{"compound": "γ′-AlNi3", "space_group": "Pm-3m, no. 221", "measured": "saturation moment per atom 0.0575 μB (L12)", "method": "PBE", "net magnetic moment μ [μB/atom]": 0.18}
{"compound": "beta-cobalt", "measured": "saturation moment per atom 1.8 μB (fcc)", "method": "LAK", "net magnetic moment μ [μB/atom]": 1.83}
{"compound": "ilmenite-type nickel titanate(10-11) surface", "system": "8.4 Å slab", "method": "PBEsol+U", "net magnetic moment μ [μB/atom]": 0.40}
{"compound": "olivine lithium iron arsenate", "space_group": "Pnma, no. 62", "method": "PBE", "remark": "not the ground state", "net magnetic moment μ [μB/atom]": 0.57}
{"compound": "VAsBr", "space_group": "P3m1, no. 156", "system": "two-dimensional crystal, 2-layer", "method": "MS2", "net magnetic moment μ [μB/atom]": 0.35}
{"compound": "FeNi3S4", "system": "two-dimensional crystal", "method": "r2SCAN", "remark": "doubtful", "net magnetic moment μ [μB/atom]": 0.01}
{"compound": "BaCr2As2(101) surface", "space_group": "I4/mmm, no. 139", "system": "3.8 Å slab", "method": "PBEsol", "remark": "not the ground state", "net magnetic moment μ [μB/atom]": 1.60}
{"compound": "RhCo", "space_group": "R-3m, no. 166", "method": "PBEsol", "net magnetic moment μ [μB/atom]": 1.08}
{"compound": "γ-cobalt orthosilicate", "method": "PBEsol", "net magnetic moment μ [μB/atom]": 0.86}
{"compound": "iron rhodium (FeRh)", "system": "(110)-oriented film, thickness ≈ 8 Å, Ti substituted for the outermost Fe", "method": "r2SCAN", "net magnetic moment μ [μB/atom]": 0.98}
{"compound": "cadmium (Cd)", "system": "(001)-oriented film, thickness ≈ 11 Å, Mn substituted for the outermost Cd", "method": "PBE", "net magnetic moment μ [μB/atom]": 1.70}
{"compound": "rhodium (Rh)", "system": "(311)-oriented film, thickness ≈ 11 Å, Co substituted for the outermost Rh", "method": "PBE", "net magnetic moment μ [μB/atom]": 0.48}